Calculated properties

compound & symmetry & case & functional & remark & result \\
\hline
LaSc2Al3 & P4/mmm & - & r2SCAN meta-GGA & - & electronic DOS in a window of about ±0.2 eV centered on the Fermi energy 0.487 states/eV per atom \\
LaRu2GeP & I4mm & - & r2SCAN+SOC & - & electronic DOS in a window of about ±0.2 eV centered on the Fermi energy 0.423 states/eV per atom \\
(11-20)-oriented Co₃Zn surface & P-6m2 & 6.3 Å film & r2SCAN meta-GGA & - & electronic DOS in a window of about ±0.2 eV centered on the Fermi energy 0.652 states/eV per atom; spin polarization P close to the Fermi level -45.39 %; max. atomic spin moment m_s 2.110 μ_B \\
Sr₂Zn₃ & Cmce & - & DFT-LDA & - & electronic DOS in a window of about ±0.2 eV centered on the Fermi energy 0.648 states/eV per atom \\
MoGeSi & P4/mmm & (110) surface, 4.6 Å film & DFT-LDA & - & electronic DOS in a window of about ±0.2 eV centered on the Fermi energy 0.747 states/eV per atom \\
(11-20)-oriented PdNi₅ surface & P-6m2 & 6.3 Å film & DFT (PBEsol) & - & electronic DOS in a window of about ±0.2 eV centered on the Fermi energy 1.757 states/eV per atom; spin polarization P close to the Fermi level -75.28 %; max. atomic spin moment m_s 0.814 μ_B \\
(100)-oriented Hf₂Zr₃C₅ surface & C2/m & 4.7 Å film & WC & - & electronic DOS in a window of about ±0.2 eV centered on the Fermi energy 0.820 states/eV per atom \\
TiAu2 & I4/mmm & (101) surface, 9.5 Å film & DFT (PBEsol) & - & electronic DOS in a window of about ±0.2 eV centered on the Fermi energy 1.045 states/eV per atom; spin polarization P close to the Fermi level 11.24 %; max. atomic spin moment m_s 0.388 μ_B \\
SnGe & P6₃/mmc & - & HSE06 hybrid DFT & - & electronic DOS in a window of about ±0.2 eV centered on the Fermi energy 0.011 states/eV per atom \\
(110)-oriented Ti₂TaZn surface & P4/mmm & 6.8 Å film & r2SCAN meta-GGA & doubtful: the cells may differ in a second way, such as a distortion that only some of them made, so their differences needn't come from the stated change & electronic DOS in a window of about ±0.2 eV centered on the Fermi energy 1.217 states/eV per atom \\
(100)-oriented MgNiIn surface & Pnma & 8.5 Å film & DFT (PBEsol) & - & electronic DOS in a window of about ±0.2 eV centered on the Fermi energy 0.710 states/eV per atom \\
Pt₃Te₂ & R32 & - & r2SCAN+SOC & - & electronic DOS in a window of about ±0.2 eV centered on the Fermi energy 0.303 states/eV per atom \\
(100)-oriented UCoP₂ surface & P4/nmm & 5.5 Å film & DFT (PBEsol) & - & electronic DOS in a window of about ±0.2 eV centered on the Fermi energy 1.651 states/eV per atom; spin polarization P close to the Fermi level 56.84 %; max. atomic spin moment m_s 1.978 μ_B \\
VHfTaC3 & I4mm & (100) surface, 7.8 Å film & r2SCAN meta-GGA & - & electronic DOS in a window of about ±0.2 eV centered on the Fermi energy 0.378 states/eV per atom \\
(11-20)-oriented HfIrGe surface & P6₃mc & 10.6 Å film & DFT-LDA & doubtful: the cells may differ in a second way, such as a distortion that only some of them made, so their differences needn't come from the stated change & electronic DOS in a window of about ±0.2 eV centered on the Fermi energy 0.330 states/eV per atom \\
cobalt digermanide & C2/m & - & HSE06 hybrid DFT & - & electronic DOS in a window of about ±0.2 eV centered on the Fermi energy 0.342 states/eV per atom \\
SrLa4Ag5 & P4/mmm & - & HSE06 hybrid DFT & - & electronic DOS in a window of about ±0.2 eV centered on the Fermi energy 0.650 states/eV per atom \\
NiCu5 & Amm2 & (010) surface, 7.5 Å film & r2SCAN meta-GGA & - & electronic DOS in a window of about ±0.2 eV centered on the Fermi energy 0.414 states/eV per atom \\
(100)-oriented Pd₂CuAl surface & I4/mmm & 8.0 Å film & MS0 & doubtful & electronic DOS in a window of about ±0.2 eV centered on the Fermi energy 0.388 states/eV per atom \\
BaRh2B2 & I4/mmm & (101) surface, 7.3 Å film & HSE06 hybrid DFT & doubtful & electronic DOS in a window of about ±0.2 eV centered on the Fermi energy 0.274 states/eV per atom \\
(100)-oriented Pd₇In surface & I4/mmm & 5.9 Å film & SG4 & - & electronic DOS in a window of about ±0.2 eV centered on the Fermi energy 1.504 states/eV per atom \\
(110)-oriented FeCoNi surface & P4/mmm & 6.9 Å film & optPBE-vdW & - & electronic DOS in a window of about ±0.2 eV centered on the Fermi energy 1.212 states/eV per atom; spin polarization P close to the Fermi level -70.70 %; max. atomic spin moment m_s 2.889 μ_B \\
Ta₃Te₂ & I4/mmm & 2D sheet, 1 layer & r2SCAN+rVV10 & - & electronic DOS in a window of about ±0.2 eV centered on the Fermi energy 0.433 states/eV per atom \\
(0001)-oriented Hf₆In₂N surface & P-3m1 & 5.1 Å film & r2SCAN+SOC & - & electronic DOS in a window of about ±0.2 eV centered on the Fermi energy 1.080 states/eV per atom \\